DFT results

Calculations on Ir(CH₂CHCH₂)₃* → Ir(CH₂CHCH₂)₂(CH₂CCH₂)* + H* on Ir(211) precovered with 5.5 H/nm² (1.82 nm² cell) with harmonic transition-state theory on r2SCAN+rVV10//rev-vdW-DF2 (remark: the same calculation in rev-vdW-DF2 missed its lab check on clean surfaces' barriers; any barrier to entering the layer is left out; may be too fast, as any rise to the separated fragments isn't counted) yield a common logarithm of the reaction probability per surface collision from the gas phase at 300 °C, layer blocking not included of 0.0.

Calculations on the reaction Cu(P(CH3)3)(Cp)* → Cu(P(CH3)3)* + (Cp)* on Al-terminated θ-CuAl2(001) precovered with 16.4 H per nm² (1.83 nm² cell) with harmonic transition-state theory on RPBE//rev-vdW-DF2 (remark: the saddle has no imaginary mode on a rigid slab; the surface itself rearranges; may include a further rebuilding of the surface; any barrier to entering the layer is left out; may be too fast, as any rise to the separated fragments isn't counted) yield a common logarithm of the reaction probability per surface collision from the gas phase at 300 °C, layer blocking not included of -14.9.

With harmonic transition-state theory on RPBE//rev-vdW-DF2, we obtain for the bond-breaking step HCOOH* → HCOO* + hydrogen adatom on molybdenum (321) with a preadsorbed CO density of 9.0 nm⁻² (1.11 nm² cell) (remark: the layer has a lower arrangement that the search missed; the search may have missed a lower arrangement of the layer; any barrier to entering the layer is left out) a common logarithm of the reaction probability per surface collision from the gas phase at 300 °C, layer blocking not included of -12.6.

Calculations on MoCl₄* dissociation into MoCl₃* and Cl* on the Si-terminated (112) surface of tetragonal MoSi₂ with 5.6 preadsorbed I atoms per nm² (1.24 nm² cell) with harmonic transition-state theory on RPBE//rev-vdW-DF2 (remark: the barrier may be too high, as the path starts above the reactants' lowest state; the saddle has no imaginary mode on a rigid slab; the surface itself rearranges; the layer rearranges into a higher form than its reference, and a lower one may exist; the search may have missed a lower arrangement of the layer; may be too fast, as any rise to the separated fragments isn't counted) yield a common logarithm of the reaction probability per surface collision from the gas phase at 300 °C, layer blocking not included of -35.0.

With harmonic transition-state theory on rev-vdW-DF2, we obtain for the reaction Rh(C2H4)2(acac)* → Rh(CH3C(O)CHC(CH2)O)(C2H4)2* + H* on Rh(111) precovered with 10.2 H per nm² (1.57 nm² cell, acac: acetylacetonate) (remark: this method missed its lab check on clean surfaces' barriers; any barrier to entering the layer is left out; may be too fast, as any rise to the separated fragments isn't counted) a common logarithm of the reaction probability per surface collision from the gas phase at 300 °C, layer blocking not included of 0.0.

With harmonic transition-state theory on r2SCAN+rVV10//rev-vdW-DF2, we obtain for the reaction Al(C2H5)3* → Al(C2H5)2* + C2H5* on Al-terminated RuAl(100) precovered with 2.5 (EtCp) per nm² (1.61 nm² cell) (remark: the same calculation in rev-vdW-DF2 missed its lab check on clean surfaces' barriers; the barrier may be far too high, as the path may not begin at the reactant's lowest pose; the layer rearranges into a higher form than its reference, and a lower one may exist; the search may have missed a lower arrangement of the layer; any barrier to entering the layer is left out; no saddle, and the path may rise further; may be too fast, as any rise to the separated fragments isn't counted) a common logarithm of the reaction probability per surface collision from the gas phase at 300 °C, layer blocking not included of -11.6.

Calculations on the reaction Ru(Me-amd)2(CO)2* → Ru(CH3NC(CH3)NCH2)(Me-amd)(CO)2* + H* on Ru(10-15) precovered with 1.8 Me-amd per nm² (1.69 nm² cell, Me-amd: N,N'-dimethylacetamidinate) with harmonic transition-state theory on RPBE//rev-vdW-DF2 (remark: may be too fast, as any rise to the separated fragments isn't counted) yield a common logarithm of the reaction probability per surface collision from the gas phase at 300 °C, layer blocking not included of -26.9.

With harmonic transition-state theory on r2SCAN+rVV10//rev-vdW-DF2, we obtain for the elementary step Si₂H₆* → SiH₃SiH₂* + H* on TaSi₂(10-12) (Si termination) with CH₃ pre-adsorbed at 7.9 per nm² (1.53 nm² cell) (remark: the same calculation in rev-vdW-DF2 missed its lab check on clean surfaces' barriers; the layer has a lower arrangement that the search missed; the layer rearranges into a higher form than its reference, and a lower one may exist; the barrier may be too low, as DFT didn't follow the whole path; any barrier to entering the layer is left out) a common logarithm of the reaction probability per surface collision from the gas phase at 300 °C, layer blocking not included of -3.0.

Calculations on the reaction ScCp3* → ScCp2* + (Cp)* on Al/Sc-terminated Al3Sc(111) precovered with 3.4 C2H5 per nm² (2.03 nm² cell) with harmonic transition-state theory on RPBE//rev-vdW-DF2 (remark: the layer rearranges into a higher form than its reference, and a lower one may exist; any barrier to entering the layer is left out; only an estimate, as no saddle converged; may be too fast, as any rise to the separated fragments isn't counted) yield a common logarithm of the reaction probability per surface collision from the gas phase at 300 °C, layer blocking not included of -16.5.

With harmonic transition-state theory on RPBE//rev-vdW-DF2, we obtain for H₂* → 2 H* on the (110) facet of Al₃Ti, Al-terminated and precovered with 8.6 I per nm² (1.4 nm² cell) (remark: the layer has a lower arrangement that the search missed; the surface itself rearranges; counts from the reactant's rearranged layer; the top may be too high, as its layer is in a higher form than the reactant's; the search may have missed a lower arrangement of the layer; may include a further rebuilding of the surface; a lower path may have been missed; DFT didn't follow the whole path) a common logarithm of the reaction probability per surface collision from the gas phase at 300 °C, layer blocking not included of -16.6.

With harmonic transition-state theory on r2SCAN+rVV10//rev-vdW-DF2, we obtain for the dissociation of adsorbed HI into adsorbed H and I on the Si-terminated NbSi₂(10-12) surface precovered with 7.8 F per nm² (1.53 nm² cell) (remark: the same calculation in rev-vdW-DF2 missed its lab check on clean surfaces' barriers; the layer has a lower arrangement that the search missed; the barrier may be too high, as the path starts above the reactants' lowest state; the surface itself rearranges; counts from the reactant's rearranged layer; the top may be too high, as its layer is in a higher form than the reactant's; any barrier to entering the layer is left out) a common logarithm of the reaction probability per surface collision from the gas phase at 300 °C, layer blocking not included of -5.0.

With harmonic transition-state theory on RPBE//rev-vdW-DF2, we obtain for F elimination from adsorbed RhF₆ to adsorbed RhF₅ on Si-terminated RhSi(011) (MnP-type, lattice axes b < a < c) carrying 7.6 Cl/nm² (1.58 nm² cell) (remark: the layer rearranges into a higher form than its reference, and a lower one may exist; any barrier to entering the layer is left out; may be too fast, as any rise to the separated fragments isn't counted) a common logarithm of the reaction probability per surface collision from the gas phase at 300 °C, layer blocking not included of 0.0.

Calculations on the reaction Si2Cl6* → 2 SiCl3* on Si-terminated CoSi2(111) precovered with 5.4 Co per nm² (1.12 nm² cell) with harmonic transition-state theory on RPBE//rev-vdW-DF2 (remark: the path may rise further; only an estimate, as no saddle converged; may be too fast, as any rise to the separated fragments isn't counted) yield a log10 of the reactive sticking coefficient at 300 °C of -9.5.

Calculations on the surface step Co(CO)₃(NO)(ads) → Co(CO)₂(NO)(ads) + CO(ads) on Al/Co-terminated CoAl(110) with a preadsorbed CO coverage of 4.4 nm⁻² (0.91 nm² cell) with harmonic transition-state theory on r2SCAN+rVV10//rev-vdW-DF2 (remark: the same calculation in rev-vdW-DF2 missed its lab check on clean surfaces' barriers; no saddle was found on the path; the slab's lower magnetic state isn't used; may be too fast, as any rise to the separated fragments isn't counted) yield a common logarithm of the reaction probability per surface collision from the gas phase at 300 °C, layer blocking not included of 0.0.

Calculations on the reaction NiCp(NO)* → Ni(cyclo[CCHCHCHCH])(NO)* + H* on Ni/Si-terminated NiSi(111) precovered with 5.2 CH3 per nm² (1.16 nm² cell) with harmonic transition-state theory on rev-vdW-DF2 (remark: this method missed its lab check on clean surfaces' barriers; the barrier may be too high, as the path starts above the reactants' lowest state; the layer rearranges into a higher form than its reference, and a lower one may exist; may be too fast, as any rise to the separated fragments isn't counted) yield a common logarithm of the reaction probability per surface collision from the gas phase at 300 °C, layer blocking not included of -13.5.

Calculations on the elementary step MoO₂Cl₂* → MoOCl₂* + O* on Mo₃Si(110) (Si termination) with CH₃ pre-adsorbed at 7.4 per nm² (1.35 nm² cell) with harmonic transition-state theory on rev-vdW-DF2 (remark: this method missed its lab check on clean surfaces' barriers; the layer has a lower arrangement that the search missed; the barrier may be far too high, as the path may not begin at the reactant's lowest pose; the layer rearranges into a higher form than its reference, and a lower one may exist; the barrier may be far too high, as the top wasn't joined to the reactant; no saddle, as the path falls straight to the products; may be too fast, as any rise to the separated fragments isn't counted) yield a common logarithm of the reaction probability per surface collision from the gas phase at 300 °C, layer blocking not included of -2.0.

Calculations on PtF₆* → PtF₅* + F* on Si-terminated PtSi(011) (b < a < c) with 2.5 H nm⁻² preadsorbed (1.58 nm² cell) with harmonic transition-state theory on RPBE//rev-vdW-DF2 (remark: any barrier to entering the layer is left out; may be too fast, as any rise to the separated fragments isn't counted; further bonds break past the saddle) yield a common logarithm of the reaction probability per surface collision from the gas phase at 300 °C, layer blocking not included of 0.0.

Calculations on the reaction CoCp2* → Co(Cp)* + (Cp)* on Co/Si-terminated CoSi(100) precovered with 10.2 H per nm² (1.56 nm² cell) with harmonic transition-state theory on optB88-vdW//rev-vdW-DF2 (remark: the same calculation in rev-vdW-DF2 missed its lab check on clean surfaces' barriers; a lower path may have been missed; DFT didn't follow the whole path; may be too fast, as any rise to the separated fragments isn't counted) yield a common logarithm of the reaction probability per surface collision from the gas phase at 300 °C, layer blocking not included of -6.4.